DFT results

[DFT-PBEsol] (100)-oriented tetragonal InTe surface [I4/mcm]: ionization potential = 4.6 eV
[HSEsol] rhombohedral Ba2SbCl [R-3m]: formation energy = -1.8 eV per atom
[r2SCAN, from the optical spectrum] CuNbTe2 [P21/m]: plasma energy of the free electrons = 2.04 eV
[r2SCAN+rVV10] orthorhombic Ba2Ta2O7 [Cmcm]: net magnetic moment = 0.0 μB per atom
[DFT-HSE06] orthorhombic Na5YO4 [Immm]: net magnetic moment = 0.0 μB per atom
[DFT-r2SCAN] B2 NiSi [Pm-3m], (100) surface, no spin: surface energy = 0.4 J/m²
[DFT-r2SCAN] orthorhombic TaFeB3 [Cmcm]: shear modulus = 212 GPa, Young's modulus = 504 GPa
[DFT-r2SCAN] (11-20)-oriented hexagonal CeGa2 surface [P6/mmm]: surface energy = 1.3 J/m²
[r2SCAN+DMFT at 600 K with a fixed double counting] Co2Ge [Pnma]: daylight transmittance of a metal's 10 nm film by DMFT = 30 %, paramagnet's gap in DMFT's optics = 0.0 eV, weight of the conductivity under 0.5 eV by DMFT, as a share of the bands' = 93 %, absorption coefficient at 5000 nm by DMFT = 24.7 per μm, reflectance at 5000 nm by DMFT = 82 %, solar absorptance of a flat surface by DMFT = 43.6 % [measured: Co2Ge (hexagonal, P63/mmc): band gap = 0 eV (metallic, no gap)]
[DFT-r2SCAN] hexagonal BaCuSb [P6_3/mmc]: bulk modulus = 49 GPa
[HSE06+D3] rhombohedral Ba2TeI2 [R-3m]: formation energy = -2.0 eV per atom
[r2SCAN+rVV10] rhombohedral HgGaSbTe [R3m]: net magnetic moment = 0.0 μB per atom
[DFT-r2SCAN] Zr3AlN [Cmcm]: plasma energy in r2SCAN = 3.73 eV, resistivity at 300 K of a square wire 8 nm wide in r2SCAN = 21.6 μΩ cm, phonon-limited resistivity at 77 K by Ziman's formula = 3.80 μΩ cm, Drude lifetime of the electrons at 300 K in r2SCAN = 11.1 fs, rise of the phonon-limited resistivity with temperature at 300 K in r2SCAN = 0.389 % per K, ratio of the highest to the lowest resistivity by direction in r2SCAN = 7.54
[DFT-HSE06] MgGe(BO3)2 [R-3]: lattice thermal conductivity in its best direction at 300 K by the Boltzmann equation in HSE06 = 20.46 W/(m K)
[r2SCAN, with independent particles] hexagonal Cu3Si [P6_3/mmc]: film's extinction coefficient k at 365 nm = 2.83, film's refractive index n at 365 nm = 2.01
[DFT-r2SCAN] monoclinic CaCu [P2_1/m]: volume = 24 Å³ per atom
[DFT-r2SCAN] monoclinic KScGe2O6 [C2/c]: volume = 13 Å³ per atom
[r2SCAN+rVV10] (21-30)-oriented hexagonal SbCl5 surface [P6_3/mmc]: surface energy = 0.1 J/m²
[r2SCAN+U] tetragonal GaTaO4 [I4_1md]: highest vibration at Γ, without the longitudinal shift = 869 cm⁻¹, share of the strongest infrared line in the strength of all = 24 %, strength of the strongest infrared line = 1811 km/mol per formula unit, strength per volume of all the infrared lines = 116.83 km/mol per Å³
[r2SCAN+U] clinopyroxene CaCoGe2O6 (remark: without LO-TO splitting): highest zone-center phonon frequency = 835 cm⁻¹
[DFT-r2SCAN] GdTaB4 [P6/mmm], (11-24) surface: work function = 3.5 eV
[DFT-r2SCAN] orthorhombic Er3Cu4Ge4 [Immm]: rise of the highest Raman-active line for 1% of linear compression = 11.1 cm⁻¹
[r2SCAN with independent particles and HSE06's gap, where absorption reaches 1 per μm] rhombohedral Mg3TeO6 [R-3], gap: HSE06, wavelength: 193, thickness: 500 (remark: by direct transitions alone, 0.44 eV above the indirect gap): photon energy at which absorption reaches 1 per μm = 5.55 eV
[DFT-r2SCAN] (0001)-oriented hexagonal Ta2CrB6 surface [P6/mmm]: surface energy = 2.3 J/m²